Computed values

vdW-DF3-opt1 gives KHI2 (I4/mcm) an effective mass of electrons of 0.80 m0.